DFT results

crystal  case  method  remark  energy of the transition state less that on the clean surface, both relative to the gas [eV]
the reaction CH3OH* → CH2OH* + H* on Ru(10-15) precovered with 1.8 PhEt per nm²  1.69 nm² cell, PhEt: ethylbenzene  optB88-vdW//rev-vdW-DF2  the same calculation in rev-vdW-DF2 missed its lab check on clean surfaces' barriers; the clean surface's cell may differ in width  0.41